rock-salt ScN by TASK => computed largest E_g near the Fermi energy 0.781 eV, computed energy gap between occupied and unoccupied states 0.781 eV [observed: band gap 0.9 eV]
rubidium gallium fluoride (RbGaF₃) in #1, neutral interstitial copper atom (Cuᵢ), 30-atom cell by r2SCAN => computed energy gap between occupied and unoccupied states 0.790 eV
MgIrAgIn in F-43m by r2SCAN => formation enthalpy -0.23 eV/atom
Ta₄B₃Sn in #194, neutral antisite tin on the tantalum sublattice (SnTa) (6-fold site), 48-atom cell by r2SCAN => density of states within about 0.4 eV of the Fermi energy 0.260 states/eV per atom
Mg2PtAl in P63/mmc by EAM (force field) => minimum optical phonon frequency ω_min at the Γ point (imaginary modes negative) -36.00 cm⁻¹
YPt2Cu in I4/mmm by BEEF-vdW => density of states within about 0.4 eV of the Fermi energy 0.340 states/eV per atom
TiNb2Mo3 in P4/mmm, Hf substituting for Nb, 1 in 8 by r2SCAN => unit-cell edge length a 3.207 Å, length of lattice vector c 9.599 Å, doped-site bond distance d_avg, averaged over the 8 nearest neighbours 2.813 Å, ΔV/V (per-atom volumes) 0.664 %
sodium silver iodide (Na₄AgI₅) in #166, (112̄0) face, 8.9 Å film by PBEsol => computed direct gap E_g,dir 2.675 eV
intermetallic V₇W₂Mo₂ in #12, (100) face, 10.8 Å film by r2SCAN => density of states within about 0.2 eV of the Fermi energy 1.067 states/eV per atom
Y5Ge3 in P63/mcm by MS-PBEl => density of states within about 0.4 eV of the Fermi energy 0.558 states/eV per atom
intermetallic Ti₃Nb₂Ru₆Al in #25, scandium atom occupying a titanium lattice site (ScTi) (next to 8 Ru), 1 in 6 by r²SCAN+rVV10 (remark: doubtful: the average over energy may be far from the value at the Fermi level itself, and can even change the other way) => density of states within about 0.4 eV of the Fermi energy 0.324 states/eV per atom
Ti₃VC₂Sb₂ in #156, (112̄0) face, 6.4 Å film by r²SCAN+SOC => density of states within about 0.2 eV of the Fermi energy 0.550 states/eV per atom